polar orthorhombic (Pca21) ZrO2, (101) film, biaxial strain ε = +3%, uniform switching, oxygen passing through the cation planes via the Pbcm structure by r2SCAN+rVV10 => volume per cation site (at the transition state) 34.66 Å³, calculated band gap (at the transition state) 4.40 eV
wurtzite ZnO co-doped with Na (25% of cation sites) and Al (25% of cation sites), fully relaxed, single Zn24Na12Al12O48 SQS by r2SCAN+rVV10 => volume per cation site 23.85 Å³, c/a ratio 1.578, mean internal parameter u 0.3843